First-principles data

With DFT (PBEsol), we obtain for C solute at an asymmetric (10 -9 -1 7)/(5 -11 6 7) boundary (θ = 22°) in HCP Ru (lowest-lying configuration found, 1.69 solute atoms nm⁻²) (remark: not checked against measurements; the solute changed the boundary's structure) an E_seg relative to the most stable site in bulk Ru, averaged per solute atom (negative if bound) of -1.78 eV.